First-principles data

CaAlGa₃O₇ [P1, No. 1] by HSE06@PBE -> computed bandgap 4.51 eV
NiFe [P6̄m2, No. 187], (112̄0) slab, 6.3 Å film by GGA-PBE -> computed bandgap 0.00 eV
ScNbSi₄ [Amm2, No. 38], (0 1 0) slab, 3.6 Å film by DFT-LDA -> computed bandgap 0.00 eV
hafnium silicon selenide (HfSiSe) [P4/nmm, No. 129] by revPBE -> computed bandgap 0.00 eV
ordered PdTe₀.₅Se₁.₅ [P2₁, No. 4], 2D sheet, 1 layer by HSEsol -> computed bandgap 2.06 eV
NaPO2 [Imm2] by r²SCAN -> computed bandgap 2.21 eV
Ga₂BP₃ [Pm, No. 6] by GGA-PBE -> computed bandgap 0.74 eV
WMoTe4 [Cm], sheet, 2 layers by PBE0@PBE -> computed bandgap 2.03 eV